DFT results

cobalt nickel silicide (CoNiSi4) (space group No. 166) was studied in DFT-PBE, where its lattice constant a equals 3.805 Å, its lattice constant c equals 18.67 Å, its density equals 4.894 g/cm³ and its mean distance to the nearest neighbour equals 2.311 Å.
Within DFT-PBEsol, Ti3N2O3 (space group No. 36) is found to have a lattice constant a of 3.736 Å, a lattice constant b of 9.811 Å, a lattice constant c of 9.915 Å, a density of 4.013 g/cm³ and a mean distance to the nearest neighbour of 1.920 Å.
hcp Ni was studied in DFT-PBE, where its lattice constant a equals 2.482 Å, its lattice constant c equals 4.087 Å, its density equals 8.939 g/cm³ and its mean distance to the nearest neighbour equals 2.482 Å. Experimentally, it has a = 2.495, c = 4.048 Å (hcp, 298 K). Experimentally, Ni (Fm-3m) has a density of 8.9 g/cm³ (fibre).
ordered In0.5Al0.5Sb (space group No. 156) (under uniaxial strain of +1.5% in the [11-20] direction) was studied in DFT-r2SCAN, where its lattice constant a equals 4.486 Å, its lattice constant c equals 7.385 Å, its density equals 4.922 g/cm³, its mean distance to the nearest neighbour equals 2.720 Å, its shortest distance from Sb to its first shell of neighbours equals 2.682 Å and its longest distance from Sb to its first shell of neighbours equals 2.841 Å.